Simulation summary

Formula	System	Functional	Remark	Harmonic wavenumber [cm-1]
a-SiO2 (4.1 OH/nm²)	band of the O-H stretch of hydrogen-bonded OH bonded to Hf and Si (one mode per cell) at the reacting site before the step O-H* + O-HfI3* → (O)2HfI2* + HI (earlier: HfI4 binds at O-H and loses I as HI), cell covering 1.5 square nanometres	GGA-PBEsol	such values missed their lab check in r2SCAN+rVV10; one small patch, and a learned potential made the glass	3275